Computed values

[r2SCAN+rVV10] antipolar orthorhombic (Pbca) ZrO2 with In on 6.25% of the cation sites and compensating vacancies on 1.56% of the O sites, clamped to the polar phase's (001) plane at -2% biaxial strain, in its own lowest orientation, one quasi-random Zr30In2O63 cell: mean Bader charge of In = 2.00 e, mean Bader charge of Zr = 2.69 e, mean Bader charge of O = -1.34 e